trigonal CoSrBaF6 (P-31c) by HSE06 hybrid DFT → largest magnitude of the magnetisation integrated over one Co-centred atomic sphere 2.67 μB
tetragonal Au5La4Ba (P4/mmm) by r2SCAN meta-GGA → electric field gradient V_zz at Ba -7.34 ×10²¹ V/m², EFG asymmetry (Ba) 0.00, Ba quadrupolar coupling constant C_Q (absolute value) 41.9 MHz, highest-frequency Ba NQR line 20.9 MHz